formula, space group, functional, calculated band gap [eV]
orthorhombic RbGdHgTe₃, Cmcm, r2SCAN+rVV10, 1.3